DFT results

compound	space group	case	method	remark	result
ordered Mg0.5Cd0.5O	Cm	point defect Li_Cd, site 2a at 0.75 0 0.23	r2SCAN with HSE06 band edges	-	number of singly occupied orbitals in the +1 charge state 0.00; number of singly occupied orbitals in the 0 charge state 1; number of singly occupied orbitals in the -1 charge state 0.00
CaAl2O4	P21/c	interstitial Ca	r2SCAN with HSE06 band edges	further charges may be stable	number of singly occupied orbitals in the +2 charge state 0.00; number of singly occupied orbitals in the +1 charge state 1